Simulation summary

Within HSE06, the (11-20) Se1 Ti1 surface in P-6m2 (10.1 Å thin film) (remark: doubtful: it includes the strain energy of another functional's geometry) is found to have a surface energy of 1.25 J/m2.

Hf1 N1 Nb1 in P4/nmm was studied in HSE06, where its N(E) within ~0.4 eV of EF equals 0.357 states/eV per atom.

Ru1 Ti2 in Fmmm was studied in r²SCAN, where its mean atomic volume equals 15.2 Å³ per atom.

the (10-10) Bi2 Ga1 Zr6 surface in P-62m (6.6 Å thin film) was studied in r²SCAN, where its work function equals 3.71 eV.

Within PBEsol, Se-site As (As_Se) in Ag2 Be1 Ge1 Se4 in I-4 (1 out of 16) is found to have a net spin magnetization integrated over the cell of 0.924 Bohr magnetons and a highest spin magnetic moment among all atomic sites of 0.166 Bohr magnetons.

ordered CsCl0.75Br0.25 in I4/mmm was studied in HSE06, where its calculated direct gap Eg,dir equals 5.721 eV.

Te-site S (S_Te) (site 1 of 2) in ordered PbSe0.625Te0.375 in C2/m (1 out of 9) was studied in HSE06, where its energy of substitution equals -0.05 eV.

The (111) surface of Sc2Ni6B in Fm-3m (13.0 Å film) was studied in PBEsol, where its N(E) within ~0.2 eV of EF equals 0.430 states/eV per atom.

An isolated sheet of Pt3 Se7 Te1 Ti1 in Cm (2 layers thick) was studied in HSEsol (remark: doubtful), where its electron affinity χ equals 5.20 eV.

Within PBEsol, a neutral Si monovacancy (V_Si) in Ag3 Si1 Te4 in Pmn21 (relative to the pure elements, supercell of 32 atoms) is found to have an E_form of 1.71 eV.

Li1 Rh1 S2 in P-3m1 was studied in MACE-MPA-0 (machine-learned potential), where its lowest zone-centre optic mode frequency (negative when imaginary) equals 181.5 cm-1.

A neutral Ge monovacancy (V_Ge) (site 1 of 3) in Ge4 Ir3 La2 Rh1 in P-4m2 (cell size N_atoms = 30) was studied in r²SCAN, where its N(E) within ~0.4 eV of EF equals 0.553 states/eV per atom.

A neutral Cu interstitial (Cu_i) in Al1 O6 Sc2 Y1 in R3 (cell size N_atoms = 40) was studied in LDA, where its net spin magnetization integrated over the cell equals 1 Bohr magnetons and its highest spin magnetic moment among all atomic sites equals 0.171 Bohr magnetons.

A neutral Ti-on-Rh antisite (Ti_Rh) in Rh2 Ti2 Y1 in I4/mmm (cell size N_atoms = 25) was studied in r²SCAN, where its average outward breathing displacement of the defect's nearest neighbours equals 0.009 Å and its largest displacement magnitude among host-lattice atoms equals 0.168 Å.

Within PBEsol, the (110) Au1 Ni1 Ti2 surface in P4mm (4.5 Å thin film) is found to have a surface energy of 1.78 J/m2.

Within BLYP, Ir1 Mg4 Rh1 Sn2 in P-6m2 is found to have a N(E) within ~0.4 eV of EF of 0.395 states/eV per atom.

Within r2SCAN+rVV10, Ba-site Sr (Sr_Ba) (5-fold site) in Ba2 F1 O3 Y1 in P4/nmm (1 out of 8) is found to have an energy of substitution of 0.13 eV.

Au2 Ge1 Si1 Y2 in Cm was studied in PET-OMAD-S (machine-learned potential), where its mean atomic volume equals 20.0 Å³ per atom.

The (010) surface of Ba4SrAu in P21/m (16.7 Å film) was studied in r²SCAN, where its average nearest-neighbor distance equals 3.452 Å, its distance between the top and bottom atomic planes of the slab equals 16.60 Å and its shortest interatomic distance equals 3.137 Å.

Within vdW-DF-cx, Ba2 Ir2 O3 S1 in Pm is found to have a N(E) within ~0.4 eV of EF of 0.363 states/eV per atom.

Se-site P (P_Se) (site 1 of 4) in 6R-TaSe2 in R3m (1 out of 16) was studied in r²SCAN (remark: doubtful: it includes the strain energy of another functional's geometry), where its energy of substitution equals 0.85 eV.

Within WC, Cd1 S2 Te3 Zn4 in Cm is found to have an electron effective mass of 0.10 m0.

the (001) Co2 Sc5 surface in C2/c (15.8 Å thin film) was studied in SOGGA (remark: doubtful: it includes the strain energy of another functional's geometry), where its surface energy equals 1.57 J/m2.

Within r²SCAN, Sb substituting for Te in Zn4S3Te in Amm2 (1 in 4) is found to have a net spin magnetization integrated over the cell of 0.926 Bohr magnetons and a highest spin magnetic moment among all atomic sites of 0.207 Bohr magnetons.

Within HSE06, the (10-10) Al3 Ni1 Y3 Zn2 surface in P-62m (6.0 Å thin film) is found to have a work function of 2.88 eV.

Within PBEsol, Ag6 Au5 Cu1 in Immm is found to have a θD from elastic constants of 200.2 K.

Within PBEsol+DMFT, a (100) slab of Al1 Ni1 Rh1 Y2 (with a thickness of about 8 Å, orientation given in the ordered crystal's own axes) is found to have a maximum dynamically screened moment of a d shell in the paramagnetic state of 0.058 Bohr magnetons, a largest instantaneous d-shell magnetic moment of 1.171 Bohr magnetons and a QP mass enhancement of 1.074.

A neutral Ba vacancy in BaSr2Zn in C2/m (32-atom cell) was studied in r²SCAN, where its average outward breathing displacement of the defect's nearest neighbours equals -0.027 Å and its largest displacement magnitude among host-lattice atoms equals 0.698 Å.

WMoIrAg in Pmm2 was studied in HISS, where its N(E) within ~0.4 eV of EF equals 0.548 states/eV per atom.

Ag-site Si (Si_Ag) in chalcopyrite AgInS2 (1 out of 10) was studied in HSE06 (remark: doubtful: it includes the strain energy of another functional's geometry), where its energy of substitution equals 2.98 eV.

Within r2SCAN+SOC, S-site Se (Se_S) in Bi2 Rh3 S2 in I213 (1 out of 8) (remark: doubtful: it includes the strain energy of another functional's geometry) is found to have an energy of substitution of 0.22 eV.

Within r²SCAN, Pd substituting for V in Ti2VO6 in C222 (1 in 4) is found to have a ⟨d⟩ from the doped site to its 4 NNs of 1.994 Å and a volumetric strain based on volume per atom of -6.911 %.